Simulation summary

Crystal & Symmetry & Case & Theory & Remark & Result \\
\hline
I$_2$Se$_2$Zr & - & Se-site P (P$_\text{Se}$) (site 1 of 2) in a sheet, 1 in 12 & r²SCAN & - & net spin moment of the cell 1 μB; largest spin moment on one atom 0.191 μB \\
MoSi2-type AlAu$_2$ & - & Al-site Li (Li$_\text{Al}$), 1 in 9 & PET-OMat-S (machine-learned potential) & - & substitution energy -0.71 eV \\
CGaTi$_2$ MAX phase & - & C-site Si (Si$_\text{C}$), 12.5% Si & r2SCAN-L & - & density of states within about 0.4 eV of the Fermi level 0.427 states/eV per atom \\
CoNi$_4$Pt$_3$ & P4/mmm & - & SevenNet-l3i5 (machine-learned potential) & - & bulk modulus 218 GPa \\
Pd4Bi3 & I4/mmm & - & GGA-PBEsol & - & density of states within about 0.4 eV of the Fermi level 0.360 states/eV per atom \\
Bi$_2$Sb$_4$Se$_4$Te$_5$ & Cm & - & PET-OMAD-S+D3(BJ) (machine-learned potential) & - & formation energy -0.21 eV/atom \\
AlMg$_2$NaSe$_4$ & I$\bar{4}$2m & - & WC & - & shear modulus (Hill average) 11.27 GPa; Young's modulus (Hill average) 30.70 GPa; elastic constant C11 65.55 GPa; elastic constant C12 33.71 GPa; elastic constant C13 36.57 GPa; elastic constant C33 33.25 GPa \\
Ta2MoWSi2C6 & Cm & - & HSE & - & density of states within about 0.4 eV of the Fermi level 0.260 states/eV per atom; energy of mixing from TaMoSiC3 and TaWSiC3 in the P3m1 structure -4.292 meV/atom \\
SnTe$_4$Y$_5$ & I4/m & neutral H interstitial (H$_\text{i}$), 30-atom cell & LDA & - & density of states within about 0.4 eV of the Fermi level 0.455 states/eV per atom \\
(101) Al$_5$Ni$_2$TaTi$_2$ surface & P4/mbm & 7.1 Å film & vdW-DF2 & - & theoretical band gap 0.00 eV \\
ClLi$_6$O$_5$P & F$\bar{4}$3m & neutral Cl self-interstitial (Cl$_\text{i}$), 52-atom cell & BEEF-vdW & - & net spin moment of the cell 1 μB; largest spin moment on one atom 0.360 μB \\
(100) KLiTe$_2$Zn surface & I$\bar{4}$m2 & 17.3 Å film & r2SCAN+D3(BJ)-ATM & - & theoretical band gap 1.68 eV \\
Pd3V2S8 & P-3m1 & sheet, 2 layers & vdW-DF & - & theoretical smallest direct gap 1.584 eV \\
(110) Pt$_3$V$_2$Zn surface & P4/mmm & 7.7 Å film & GGA-PBEsol & - & work function 4.88 eV \\
ScSi & Pnma & (001) surface, 7.9 Å film & r²SCAN & - & work function 3.92 eV \\
CoMg$_4$NiSc$_4$ & Cmmm & - & r²SCAN & doubtful & largest spin moment on one atom 1.468 μB; energy of mixing from Mg2Sc2Co and Mg2Sc2Ni in the I4/mmm structure 12.11 meV/atom \\
CoSi$_4$ & I4/mmm & Co-site Pd (Pd$_\text{Co}$), 1 in 5 & r2SCAN+rVV10 & - & substitution energy 1.38 eV \\
Mo$_3$S$_5$Se$_3$V & Pm & neutral vacant Mo site (Va$_\text{Mo}$) (site 1 of 3), 24-atom cell & rVV10 & - & density of states within about 0.4 eV of the Fermi level 0.497 states/eV per atom \\
Ca$_3$PtSr & Pm$\bar{3}$m & - & r2SCAN+SOC & - & formation energy -0.45 eV/atom \\
CaCu$_2$In & Pmma & - & GGA-PBEsol & - & density of states within about 0.2 eV of the Fermi level 0.423 states/eV per atom; shear modulus (Hill average) 32.21 GPa; Young's modulus (Hill average) 83.36 GPa; Poisson's ratio (Hill average) 0.294; longitudinal speed of sound in a polycrystal 4.189 km/s; transverse speed of sound in a polycrystal 2.263 km/s \\
PbSnSe2 & P4/nmm & (100) surface, 8.7 Å film & MS0 & - & ionization potential 4.45 eV \\
Cd$_2$SeTe & P3m1 & Cd-site Bi (Bi$_\text{Cd}$) (next to 1 Se and 3 Te), 1 in 16 & GGA-PBEsol & - & substitution energy 1.87 eV \\
(100) Cl$_6$Cs$_2$HgPd surface & I4/mmm & 7.4 Å film & r²SCAN & - & ionization potential 6.27 eV \\
Ga$_2$Sc$_5$Si & Fmmm & neutral Ga self-interstitial (Ga$_\text{i}$), 32-atom cell & r²SCAN & - & largest shift of a host atom 1.084 Å \\
LiAgLu2Te4 & P2/m & - & r²SCAN & - & volume 27.9 Å³/atom \\
B$_2$BaGeO$_6$ & R$\bar{3}$ & B-site Al (Al$_\text{B}$), 7.14% Al & HSE12 & doubtful: the cell isn't fully relaxed & theoretical widest gap near the Fermi level 6.636 eV; theoretical gap between filled and empty levels 6.636 eV \\
In$_2$Pd$_3$Sb & Cmcm & - & PET-OMat-S (machine-learned potential) & - & bulk modulus 89 GPa \\
MgScZr & P4/nmm & neutral O interstitial (O$_\text{i}$), 24-atom cell, from the pure elements & LDA & doubtful: it includes the strain energy of another functional's geometry & formation energy -6.41 eV \\
BiSc$_2$Te & R$\bar{3}$m & - & PET-MAD-S 1.6 (machine-learned potential) & - & formation energy -1.10 eV/atom \\
CdIn$_4$SSb$_4$ & Cm & Sb-site Te (Te$_\text{Sb}$) (site 4 of 4), 1 in 12 & r²SCAN & doubtful & substitution energy -0.05 eV \\
Al$_3$GaGe$_2$O$_{10}$ & Cm & - & GGA-PBEsol & - & energy of mixing from Ga2GeO5 and Al2GeO5 in the Cmcm structure 4.682 meV/atom \\
DyAsO4 & I41/amd & (110) surface, 5.0 Å film & GGA-PBEsol & doubtful: the cell isn't fully relaxed & electron affinity 5.97 eV \\